First-principles data

## substitutional Cl on the Si site at the (112)[1-10] symmetric tilt grain boundary of C11b MoSi<sub>2</sub>, 1.22 solute atoms per nm²
PBEsol results
remark: not checked against measurements
E<sub>seg</sub> at the most stable site vs. the same site type in bulk MoSi<sub>2</sub> (negative if bound): -1.06 eV